Relaxed structures from a DFT study of the gas-phase protolysis Ir(acac)(CO)2 + CH3SH → Ir(CH3S)(CO)2 + Hacac; Hacac: acetylacetone (enol), acac: acetylacetonate

They can include metastable forms and fragments. Learned potentials proposed many of the starting structures.

A free molecule (3 C, 3 H, 1 Ir, 2 O and 1 S atoms, singlet), relaxed in ωB97X-D3(BJ):
10
pbc="F F F"
Ir -0.372 0.083 0.377
C 0.856 -0.818 -1.477
H 1.118 0.103 -0.793
H 1.747 -1.442 -1.334
H 0.845 -0.344 -2.467
S -0.679 -1.657 -1.07
C -1.836 0.025 1.49
O -2.751 -0.023 2.173
C 0.314 1.581 1.285
O 0.758 2.493 1.815

The products' complex (8 C, 11 H, 1 Ir, 4 O and 1 S atoms, singlet), relaxed in ωB97X-D3(BJ):
25
pbc="F F F"
Ir 0.213 2.098 -0.459
C -2.325 -3.343 1.651
H -1.612 -4.045 2.1
H -2.789 -3.805 0.765
H -3.131 -3.124 2.368
C -1.663 -2.066 1.247
O -2.489 -1.189 0.715
C -0.312 -1.828 1.409
H 0.311 -2.607 1.846
C 0.296 -0.609 0.987
C 1.773 -0.409 1.093
H 2.18 -0.402 0.069
H 1.977 0.585 1.519
H 2.255 -1.196 1.689
O -0.43 0.313 0.502
C -0.205 3.131 1.056
O -0.462 3.755 1.984
C 0.753 3.568 -1.396
O 1.106 4.477 -2.002
C 1.355 1.492 -3.62
H 0.658 2.24 -4.021
H 1.551 0.746 -4.404
H 2.304 1.983 -3.363
S 0.645 0.622 -2.201
H -1.958 -0.388 0.466
